At the r2SCAN+rVV10 level, Al/Nb co-doped tetragonal HfO<sub>2</sub> (P42/nmc) with 6.25% Al and 6.25% Nb on the cation sites (in-plane lattice fixed to the polar phase's (001) plane at -2% biaxial strain, most stable orientation of this phase, one Hf<sub>28</sub>Al<sub>2</sub>Nb<sub>2</sub>O<sub>64</sub> special quasirandom structure) (remark: not checked against measurements; the tetragonal cell is distorted, and is tetragonal only on average) shows an average high-frequency dielectric constant ε<sub>∞</sub> of 4.70.